Simulation summary

monoclinic Ba2GeTe2Se2 [P2_1/m], neutral Te vacancy defect by r²SCAN+rVV10 => vacancy-induced Δμ_tot 0.00 μ_B
hexagonal SrIn2Bi2 [P6_3/mmc] by r²SCAN+rVV10 => formation energy per atom -0.5 eV/atom
cubic Zr3Cu3O [Fd-3m] by r²SCAN => ρ_calc 7.72 g/cm³, decomposition energy (negative if stable) 52 meV/atom, cohesion energy 5.42 eV/atom, DOS at E_F 0.75 per eV per atom
Zn11ZrMo12O48 [C2] by r²SCANh => formation energy per atom -2.0 eV/atom
tetragonal BaCdCl4 [P4/nbm] by r²SCAN+U ΔSCF, scaled to measurement => estimated lowest 4f→5d absorption energy of Ce³⁺ 3.79 eV
orthorhombic BaAl2Te2Se2 [Cccm] by r²SCAN+rVV10 => formation energy per atom -1.3 eV/atom
hexagonal lithium niobite (LiNbO2) [P6_3/mmc] by HSE06 => calculated lowest direct bandgap 2.44 eV, calculated E_g (with SOC) 2.38 eV, ρ_calc 5.81 g/cm³, decomposition energy (negative if stable) -118 meV/atom
Zr2BN [I41/amd] by r²SCAN => volume per atom 13 A^3/atom
cubic In31SnN32 [Pm-3m] by r²SCAN => formation energy per atom 0.1 eV/atom
icosahedral boron arsenide (B6As) by r²SCAN+rVV10, at 300 K with vibrations => vibrationally corrected r²SCAN volume at 300 K 9.30 A^3/atom
TiMoN2 [P-6m2], neutral N vacancy, N-rich by r²SCAN => formation energy 3.7 eV
monoclinic NaAlTe3 [P2_1/c] by G₀W₀@r²SCAN => calculated E_g^QP (G₀W₀) 1.90 eV